We ran GGA-PBEsol on Co<sub>7</sub>W (Fm-3m, No. 225) and found that its heat of formation is 0.1 eV per atom.
When BaPO<sub>3</sub> (Fm-3m, No. 225) is calculated with GGA-PBEsol, the heat of formation is -2.0 eV per atom.
We ran GGA-PBEsol on Co<sub>4</sub>V<sub>3</sub>TaGe<sub>4</sub> (Cm, No. 8) and found that its heat of formation is -0.4 eV per atom.
We ran r²SCAN on MnU<sub>2</sub> (P6/mmm, No. 191) (remark: doubtful) and found that its heat of formation is 0.0 eV per atom.
We ran GGA-PBEsol on Bi<sub>2</sub>ZrTi<sub>3</sub>P<sub>2</sub> (P3m1, No. 156) and found that its heat of formation is -0.9 eV per atom.
We ran GGA-PBEsol on Pb2AsP (Amm2) and found that its heat of formation is 0.1 eV per atom.
We ran vdW-DF-cx on AuNi<sub>5</sub> (P4/mmm, No. 123) and found that its heat of formation is 0.1 eV per atom.
When TiNAt (Pmmn, No. 59) is calculated with r2SCAN+D3(BJ), the heat of formation is -1.4 eV per atom.
When NbSn<sub>2</sub>Se<sub>3</sub>Te<sub>3</sub> (P3m1, No. 156) is calculated with HSE06 (remark: doubtful: it includes the strain energy of another functional's geometry), the heat of formation is -0.3 eV per atom.
We ran r²SCAN on germanium carbide (P-4m2, No. 115) and found that its heat of formation is 1.0 eV per atom.
We ran MACE-MPA-0 (machine-learned potential) on CuHg2GaSe3S (Cc) and found that its heat of formation is -0.3 eV per atom.
We ran LDA on NiPt3Te4 (Fmmm) and found that its heat of formation is -0.1 eV per atom.